Computed values

## reaction Rh(cyclo[CH2CHCHCHCHCH])(EtCp)* → Rh(EtCp)* + cyclo[CH2CHCHCHCHCH]* on Rh(100)
rev-vdW-DF2 results
remark: the barrier may be far too high, as the path may not begin at the reactant's lowest pose
Rh-C bond length in the transition state (breaking bond): 3.11 Å
transition-state imaginary-mode wavenumber with immobile slab atoms, sign dropped: 70 cm^-1
net QTAIM charge on the adsorbate in the transition state: -0.39 e
zero-point energy correction to the forward activation energy: 0.01 eV